When a thin film exposing the (110) face of GePtRu3Si3 (about 11 Å thick, with V for the outermost Si) is calculated with DFT (r2SCAN), the magnetization M is 0.16 μB per atom. We ran DFT (r2SCAN) on a neutral N-on-C antisite (site 2 of 2) in Tl2CN2 [P-1] (30-atom cell, from the pure elements) and found that its formation energy is 2.37 eV. When a neutral Ta-on-Nb antisite (site 1 of 2) in TaNb2MoS8 [Cm] (24-atom cell) is calculated with HSE06+D3(BJ), the density of states N(E) averaged over approximately EF ± 0.4 eV is 0.385 states/eV per atom. We ran DFT (r2SCAN) on O-site N (next to 4 In) in hexagonal In3AlO6 (indium aluminum oxide) [P-6m2] (1 in 18) and found that its total spin moment per cell is 1 μB and its largest local magnetic moment (spin contribution) is 0.653 μB.